We ran HSE06 hybrid DFT on a defect pair of interstitial F and a substitutional Pt atom (F(i)–Pt(Si)) in c-Si (charge 0, spin 1/2, about Cs symmetry, nucleus: F with 2 Si at 1.72 to 1.85 Å, part of the defect, 3.04 Å from the atom with the most spin) (remark: sensitive to the k-mesh; rough, as it's sensitive to the k-mesh; in a test radical the isotropic part was over 25% off the all-electron value) and found that its isotropic part of the fluorine-19 hyperfine coupling is -24.3 MHz and its b(¹⁹F) in A∥ = a + 2b is 0.47 MHz.